Formula & Space group & Case & Theory & Remark & Surface energy [J/m2] & experiment \\
\hline
Zr3C2N & P-31m & (10-10) surface, 14.6 Å film & GGA-PBEsol & - & 2.9 & - \\
NbMo & No. 65 & (010) surface plane, film 11.5 angstroms in thickness & WC & doubtful: it includes the strain energy of another functional's geometry & 2.7 & - \\
monoclinic technetium dioxide & - & (010) surface plane, film 9.5 angstroms in thickness & r²SCAN & doubtful: it includes the strain energy of another functional's geometry & 1.9 & - \\
GeC & R-3m & (11-20) surface, 16.3 Å film & GGA-PBE & - & 1.3 & - \\
β-tin & No. 141 & (110) surface plane, film 8.2 angstroms in thickness & RPBE & - & 0.4 & Sn (I41/amd): mean surface energy 0.685 J/m² (in Sn vapour, wire stretching) \\
PbGe2C & P-6m2 & (11-20) surface, 3.9 Å film & LDA & doubtful: it includes the strain energy of another functional's geometry & 1.0 & - \\
alpha-hafnium & - & (10$\bar{1}$0) surface plane, film 10.9 angstroms in thickness & PET-OMat-S (machine-learned potential) & - & 2.0 & - \\
vacancy-ordered double perovskite cesium hexachloromolybdate(IV) & - & (111) surface plane, film 12.2 angstroms in thickness & MACE-MPA-0 (machine-learned potential) & - & 0.0 & - \\
B2 MgAg & No. 221 & (110) surface plane, film 7.0 angstroms in thickness & GGA-PBEsol & - & 1.0 & - \\
NbWCN & No. 156 & (11$\bar{2}$0) surface plane, film 8.8 angstroms in thickness & PET-MAD-S 1.6 (machine-learned potential) & - & 3.3 & - \\
ordered AlP$_{0.8}$As$_{0.2}$ & No. 160 & (11$\bar{2}$0) surface plane, film 7.9 angstroms in thickness & LDA & doubtful: it includes the strain energy of another functional's geometry & 1.0 & - \\
ordered Sn$_{0.5}$Si$_{0.5}$O$_{2}$ & No. 82 & (100) surface plane, film 13.1 angstroms in thickness & GGA-PBE & - & 0.7 & - \\
In$_{4}$GaPAs$_{4}$ & No. 119 & (100) surface plane, film 8.4 angstroms in thickness & LDA & doubtful: it includes the strain energy of another functional's geometry & 0.7 & - \\
B2 ruthenium aluminide & No. 221 & (110) surface plane, film 10.5 angstroms in thickness & PET-MAD-S 1.6 (machine-learned potential) & - & 2.4 & - \\
ordered Ge$_{0.5}$Sn$_{0.5}$O$_{2}$ & No. 14 & (001) surface plane, film 10.3 angstroms in thickness & GGA-PBE & - & 1.2 & - \\
Au & Im-3m & (110) surface, 6.9 Å film & PET-OMat-S (machine-learned potential) & - & 0.8 & Au (Fm-3m): mean surface energy 1.4 J/m² (solid-vapor) \\
Sn$_{3}$SeTe$_{2}$ & No. 164 & (10$\bar{1}$0) surface plane, film 15.1 angstroms in thickness & GGA-PBE & doubtful: it includes the strain energy of another functional's geometry & 0.3 & - \\
Zn3SSeTe(11-20) & P3m1, No. 156 & d_slab = 8.2 Å & GGA-PBE & - & 0.2 & - \\
ZnSnPAs & No. 160 & (11$\bar{2}$0) surface plane, film 8.3 angstroms in thickness & GGA-PBE & - & 0.5 & - \\
NbW$_{2}$Mo$_{3}$ & No. 35 & (010) surface plane, film 4.5 angstroms in thickness & r²SCAN & doubtful: it includes the strain energy of another functional's geometry & 3.0 & - \\
NaCl-type scandium phosphide & - & (001) surface plane, film 15.9 angstroms in thickness & GGA-PBE & - & 0.7 & - \\
L10 NiFe & P4/mmm & (110) surface, 3.5 Å film & GGA-PBEsol & - & 2.7 & - \\
Fe$_{2}$CoNi & No. 123 & (110) surface plane, film 6.1 angstroms in thickness & GGA-PBEsol & - & 2.3 & - \\
Sn$_{4}$PbS$_{3}$Te$_{2}$ & No. 160 & (11$\bar{2}$0) surface plane, film 8.6 angstroms in thickness & GGA-PBE & - & 0.1 & - \\
Co$_{2}$NiSi$_{6}$ & No. 139 & (100) surface plane, film 7.5 angstroms in thickness & r2SCAN+rVV10 & doubtful: it includes the strain energy of another functional's geometry & 2.1 & - \\
ScGaAl$_{2}$N$_{4}$ & No. 8 & (010) surface plane, film 6.5 angstroms in thickness & MACE-MPA-0 (machine-learned potential) & - & 1.5 & - \\
t-hafnium oxide & - & (100) surface plane, film 8.9 angstroms in thickness & LDA & doubtful: it includes the strain energy of another functional's geometry & 1.9 & - \\
PbCdTe$_{2}$ & No. 166 & (11$\bar{2}$0) surface plane, film 8.8 angstroms in thickness & GGA-PBEsol & - & 0.3 & - \\
TiRh & No. 166 & (11$\bar{2}$0) surface plane, film 5.9 angstroms in thickness & vdW-DF-cx & doubtful: it includes the strain energy of another functional's geometry & 2.2 & - \\
tetragonal tungsten disilicide & - & (001) surface plane, film 15.6 angstroms in thickness & SevenNet-0 (machine-learned potential) & - & 1.1 & - \\
TaW$_{3}$ & No. 65 & (010) surface plane, film 9.0 angstroms in thickness & EAM (force field) & - & 2.4 & - \\
Sr$_{2}$HfZrO$_{6}$ & No. 87 & (100) surface plane, film 8.7 angstroms in thickness & GGA-PBE & - & 1.1 & - \\